Calculated properties

r2SCAN+rVV10 predicts that non-crystalline C$_{63}$Si$_{27}$H$_{10}$ (ρ = 2.616 g/cm³) (remark: a learned potential made the glass) has a Young's modulus E of 251 GPa, a mean nearest-neighbour bond distance of 1.757 Å, a per-atom formation energy of 0.390 eV/atom and a pressure P of 2.9 GPa. r2SCAN+rVV10 predicts that non-crystalline Sn$_{15}$Ge$_{14}$Te$_{71}$ (at.%) (remark: a learned potential made the glass) has a ρ of 5.703 g/cm3, a Young's modulus E of 21.2 GPa, an average atomic coordination of 2.75, a mean nearest-neighbour bond distance of 2.835 Å and a per-atom formation energy of 0.000213 eV/atom. DFT-r2SCAN predicts that amorphous In61Zn24Sn10Hf5 oxide (remark: a learned potential made the glass) has an ε(0) of 16.4. r2SCAN with HSE06's shift gives non-crystalline (Al$_{2}$O$_{3}$)$_{0.266}$(SiO$_{2}$)$_{0.481}$(HfO$_{2}$)$_{0.253}$ (remark: a learned potential made the glass) a calculated Tauc bandgap E$_{g}$ of 6.22 eV and a n (λ = 633 nm) of 1.675. a learned potential predicts that non-crystalline As$_{44}$Te$_{12.3}$Se$_{43.7}$ (at.%) has a ρ of 4.501 g/cm3, an atomic density of 32.59 atoms/nm³ and an average coordination number Z of 2.46. r2SCAN+rVV10 gives amorphous Ge34As23S43 (remark: a learned potential made the glass) a ρ of 3.728 g/cm3, a Young's modulus E of 29.5 GPa, an average atomic coordination of 2.89, a mean nearest-neighbour bond distance of 2.351 Å and a per-atom formation energy of -0.125 eV/atom. DFT-r2SCAN gives a-Mo$_{55}$Ni$_{17}$Ti$_{17}$Co$_{11}$ (at.%) (remark: a learned potential made the glass) a ρ of 8.841 g/cm3, an average atomic coordination of 12.6, a mean nearest-neighbour bond distance of 2.765 Å and a per-atom formation energy of 0.128 eV/atom. r2SCAN with HSE06's shift predicts that amorphous Al75Mg19La6 oxide (remark: a learned potential made the glass) has a n (λ = 633 nm) of 1.693. DFT-r2SCAN predicts that amorphous Si81B11Sr8 oxide (remark: a learned potential made the glass) has an ε(0) of 4.68. r2SCAN+rVV10 gives non-crystalline Ga$_{20}$Ge$_{34}$Te$_{30}$Se$_{16}$ (at.%) (remark: a learned potential made the glass) a ρ of 5.240 g/cm3, a Young's modulus E of 37.4 GPa, an average atomic coordination of 3.28, a mean nearest-neighbour bond distance of 2.594 Å and a per-atom formation energy of -0.141 eV/atom. r2SCAN+rVV10 predicts that non-crystalline HfO$_{2}$-ZrO$_{2}$ (molar ratio 95:5) (remark: a learned potential made the glass) has a ρ of 9.328 g/cm3, a Young's modulus E of 145 GPa, an avg. CN of cations of 6.51, a mean nearest-neighbour bond distance of 2.107 Å and a per-atom formation energy of -3.73 eV/atom. r2SCAN with HSE06's shift gives non-crystalline S$_{60}$Ge$_{40}$ (remark: a learned potential made the glass; this method failed a lab check: Tauc gap, between like materials) a calculated Tauc bandgap E$_{g}$ of 1.69 eV. r2SCAN with HSE06's shift gives non-crystalline (ZnO)$_{0.777}$(SnO$_{2}$)$_{0.187}$(Ga$_{2}$O$_{3}$)$_{0.036}$ (remark: a learned potential made the glass) a n (λ = 633 nm) of 2.063. DFT-r2SCAN predicts that non-crystalline (Al$_{2}$O$_{3}$)$_{0.205}$(HfO$_{2}$)$_{0.398}$(SiO$_{2}$)$_{0.398}$ (remark: a learned potential made the glass) has an ε(0) of 9.60. r2SCAN+rVV10 gives non-crystalline (SnO$_{2}$)$_{0.452}$(In$_{2}$O$_{3}$)$_{0.19}$(SiO$_{2}$)$_{0.357}$ (remark: a learned potential made the glass) a ρ of 5.358 g/cm3, a Young's modulus E of 92.5 GPa, an avg. CN of cations of 5.13, a mean nearest-neighbour bond distance of 1.993 Å and a per-atom formation energy of -2.11 eV/atom. r2SCAN with HSE06's shift predicts that non-crystalline Si$_{44}$Te$_{38}$Se$_{18}$ (at.%) (remark: a learned potential made the glass; this method failed a lab check: Tauc gap, between like materials) has a calculated Tauc bandgap E$_{g}$ of 1.37 eV. r2SCAN with HSE06's shift predicts that non-crystalline In$_{5}$As$_{38}$Se$_{57}$ (at.%) (remark: a learned potential made the glass; this method failed a lab check: Tauc gap, between like materials) has a calculated Tauc bandgap E$_{g}$ of 1.39 eV. r2SCAN with HSE06's shift predicts that non-crystalline (HfO$_{2}$)$_{0.638}$(ZrO$_{2}$)$_{0.298}$(Al$_{2}$O$_{3}$)$_{0.064}$ (remark: a learned potential made the glass) has a calculated Tauc bandgap E$_{g}$ of 5.27 eV and a n (λ = 633 nm) of 2.099. r2SCAN with HSE06's shift predicts that non-crystalline (ZrO$_{2}$)$_{0.895}$(Al$_{2}$O$_{3}$)$_{0.072}$(Sc$_{2}$O$_{3}$)$_{0.033}$ (remark: a learned potential made the glass) has a calculated Tauc bandgap E$_{g}$ of 5.22 eV and a n (λ = 633 nm) of 2.121. DFT-r2SCAN predicts that amorphous Ge37Se39Te24 (remark: a learned potential made the glass) has an ε(0) of 15.0. r2SCAN with HSE06's shift gives non-crystalline Ge$_{13}$Sb$_{40}$Te$_{47}$ (at.%) (remark: a learned potential made the glass; this method failed a lab check: Tauc gap, between like materials) a calculated Tauc bandgap E$_{g}$ of 0.426 eV. r2SCAN with HSE06's shift gives non-crystalline Hf$_{0.93}$Al$_{0.07}$O$_{0.96}$N$_{0.67}$ (remark: a learned potential made the glass) a calculated Tauc bandgap E$_{g}$ of 3.44 eV and a n (λ = 633 nm) of 2.375. r2SCAN with HSE06's shift gives non-crystalline Si$_{0.54}$Ca$_{0.2}$Sr$_{0.16}$B$_{0.1}$ON$_{0.39}$ (remark: a learned potential made the glass) a calculated Tauc bandgap E$_{g}$ of 5.46 eV and a n (λ = 633 nm) of 1.720. r2SCAN+rVV10 predicts that non-crystalline (Al$_{2}$O$_{3}$)$_{0.471}$(CaO)$_{0.397}$(SiO$_{2}$)$_{0.132}$ (remark: a learned potential made the glass) has a ρ of 2.883 g/cm3, a Young's modulus E of 99.2 GPa, an avg. CN of cations of 4.67, a mean nearest-neighbour bond distance of 1.975 Å and a per-atom formation energy of -3.25 eV/atom. r2SCAN+rVV10 gives non-crystalline (La$_{2}$O$_{3}$)$_{0.333}$(ZrO$_{2}$)$_{0.394}$(Al$_{2}$O$_{3}$)$_{0.182}$(HfO$_{2}$)$_{0.091}$ (remark: a learned potential made the glass) a ρ of 5.593 g/cm3, a Young's modulus E of 100 GPa, an avg. CN of cations of 6.05, a mean nearest-neighbour bond distance of 2.254 Å and a per-atom formation energy of -3.62 eV/atom. DFT-r2SCAN predicts that non-crystalline In$_{2}$O$_{3}$–SnO$_{2}$–ZnO (66.7 mol% In$_{2}$O$_{3}$, 25 mol% SnO$_{2}$, 8.3 mol% ZnO) (remark: a learned potential made the glass) has an ε(0) of 16.5. DFT-r2SCAN gives a-Cu$_{48}$Zr$_{36}$W$_{16}$ (at.%) (remark: a learned potential made the glass) a ρ of 9.331 g/cm3, an average atomic coordination of 12.1, a mean nearest-neighbour bond distance of 2.853 Å and a per-atom formation energy of 0.0635 eV/atom. DFT-r2SCAN gives amorphous Hf65Te35 oxide (remark: a learned potential made the glass) an ε(0) of 19.3. r2SCAN with HSE06's shift predicts that non-crystalline (HfO$_{2}$)$_{0.667}$(Nb$_{2}$O$_{5}$)$_{0.253}$(Ta$_{2}$O$_{5}$)$_{0.08}$ (remark: a learned potential made the glass) has a calculated Tauc bandgap E$_{g}$ of 4.46 eV and a n (λ = 633 nm) of 2.111. DFT-r2SCAN predicts that non-crystalline Hf$_{0.74}$La$_{0.26}$O$_{1.2}$N$_{0.44}$ (remark: a learned potential made the glass) has an ε(0) of 24.3. r2SCAN+rVV10 predicts that non-crystalline (ZrO$_{2}$)$_{0.54}$(HfO$_{2}$)$_{0.23}$(MgO)$_{0.23}$ (remark: a learned potential made the glass) has a ρ of 6.083 g/cm3, a Young's modulus E of 137 GPa, an avg. CN of cations of 6.15, a mean nearest-neighbour bond distance of 2.105 Å and a per-atom formation energy of -3.55 eV/atom. DFT-r2SCAN predicts that amorphous Al39Hf27Ti26Ge8 oxide (remark: a learned potential made the glass) has an ε(0) of 14.8.